Calculated properties

rhombohedral TaNbCN in R-3m, rhombohedral, R-3m order with 12% unlike pairs by DFT-r2SCAN (remark: doubtful: it includes the strain energy of another functional's geometry) -> configurational energy relative to the ordered R-3m structure containing 25% unlike pairs 1.862 meV per atom
ScAlN2 in R-3m, R-3m order with 12% unlike pairs by PET-OMat-S (machine-learned potential) -> configurational energy relative to the ordered R-3m structure containing 25% unlike pairs -0.332 meV per atom
rhombohedral CaZnO2 in R3m, rhombohedral, R3m order with 38% unlike pairs by DFT-r2SCAN -> configurational energy relative to the ordered R-3m structure containing 25% unlike pairs -4.948 meV per atom